{"formula": "monoclinic ZrO2", "sg": "P21/c", "case": "Cl on O's site next to Y on Zr's site, charge -1, spin 1/2, on the O site with 3 Zr at a mean 2.09 Å, about C1 symmetry, nucleus: Zr with 7 O at 2.06 to 2.29 Å, 3.11 Å from the atom with the most spin", "xc": "DD-PBE0 on HSE06 geometries", "remark": "hardly checked against measurements for such a metal; much of the isotropic part may be the PAW potential's error; the isotropic part is numerically unsure by about 3 MHz; the orbital term is left out, and may be large; the isotropic part lacks core polarization", "isotropic hyperfine parameter a for zirconium-91 [MHz]": 31.5}